Computed values

In$_{3}$La$_{3}$MgSr (space group R3m) by vdW-DF-C09 (remark: doubtful: it includes the strain energy of another functional's geometry) => enthalpy of formation -0.41 eV per atom
Ag$_{7}$Pd$_{2}$ (space group P$\bar{6}$2m) by vdW-DF3-opt1 (remark: doubtful: it includes the strain energy of another functional's geometry) => enthalpy of formation 0.00 eV per atom
OP$_{2}$Ti$_{6}$ (space group C2/m) by HSE06 (remark: doubtful: it includes the strain energy of another functional's geometry) => enthalpy of formation -1.42 eV per atom
K4Ag2SbBi (space group Amm2) by HSE06 => enthalpy of formation -0.43 eV per atom
HfN$_{8}$Ti$_{4}$Zr$_{3}$ (space group R3m) by MS-B86bl (remark: doubtful: it includes the strain energy of another functional's geometry) => enthalpy of formation -1.61 eV per atom
Al$_{2}$AsIn$_{3}$Sb$_{4}$ (space group I$\bar{4}$m2) by r2SCAN+D3(BJ)-ATM => enthalpy of formation -0.24 eV per atom
Ba2Sn2S3O3 (space group Fmmm) by HSE06 (remark: doubtful: it includes the strain energy of another functional's geometry) => enthalpy of formation -1.51 eV per atom
GeIrLa (space group P6$_{3}$/mmc) by r2SCAN => enthalpy of formation -0.91 eV per atom
As$_{4}$BeMgSi$_{2}$ (space group I$\bar{4}$) by PET-OMAD-S (machine-learned potential) => enthalpy of formation -0.20 eV per atom
BGO (bismuth germanate) by OFR2 (remark: doubtful: it includes the strain energy of another functional's geometry) => enthalpy of formation -1.51 eV per atom
Al$_{6}$OsReU$_{4}$ (space group P$\bar{3}$m1) by r2SCAN (remark: doubtful: it includes the strain energy of another functional's geometry) => enthalpy of formation -0.35 eV per atom
PtSe$_{6}$Ti$_{2}$ (space group P$\bar{3}$1m) by rev-vdW-DF2 => enthalpy of formation -0.84 eV per atom
AlGa$_{3}$O$_{10}$Ti$_{2}$ (space group Cm) by PBEsol => enthalpy of formation -2.56 eV per atom
CrCs$_{2}$F$_{6}$Rb (space group Fm$\bar{3}$m) by vdW-DF (remark: doubtful: it includes the strain energy of another functional's geometry) => enthalpy of formation -3.18 eV per atom
Ag$_{2}$Au$_{4}$CdLi$_{2}$ (space group C2/m) by r2SCAN => enthalpy of formation -0.30 eV per atom
CaPdBN (space group P4/nmm) by LDA (remark: doubtful: it includes the strain energy of another functional's geometry) => enthalpy of formation -1.11 eV per atom